Calculated properties

Crystal; Symmetry; System; Functional; Result; measured
IrPtSi2; Pmc21; -; vdW-DF-C09; density of electronic states g(E) within roughly 0.2 eV on either side of the Fermi level 0.158 states/eV per atom; -
AlC4O2F2; No. 2; at the lattice parameters of TlC4O2F2; SOGGA; density of electronic states g(E) within roughly 0.4 eV on either side of the Fermi level 0.180 states/eV per atom; -
Fe3Ge; Pm-3m; +2% uniaxial strain along [001]; SCAN+rVV10; net spin moment 1.93 Bohr magnetons per atom; unstrained Fe3Ge (cubic, Pm-3m): saturation moment per atom = 1.65 μB
CuV2O6; No. 2; under biaxial strain of -0.8% in the (001) plane; rMS-RPBEl; net spin moment 0.11 Bohr magnetons per atom; -
C16H22Br6F2N2Si; No. 2; -; r2SCAN+D3(BJ); effective mass of electrons 2.29 m_0; -
Cu6Sn; R-3m; -; GFN1-xTB (tight binding); "C11 148.2 GPa; C12 81.35 GPa; C13 61.64 GPa; C33 161.1 GPa; C44 16.23 GPa"; -
SrCd2Sb2; No. 164; -; MACE-MPA-0 (machine-learned potential); enthalpy of formation -0.52 eV atom⁻¹; -
Pd3Te8; No. 148; under 8 GPa; GGA-PBEsol; atomic volume 22.4 Å³/atom; -
CuInBr4; No. 12; -; optB88-vdW; atomic volume 27.8 Å³/atom; -
MnFe2Pd2Ni7; Pmm2; +3% biaxial strain in the (001) plane; r²SCAN; net spin moment 1.31 Bohr magnetons per atom; -
C18H19Cl2FeN6O3S2; No. 9; -; rVV10; Poisson's ratio νH in the Hill approximation 0.338; -
C6H8Cl4Hg2N2; No. 2; -; optB88-vdW; calculated band gap 2.75 eV; -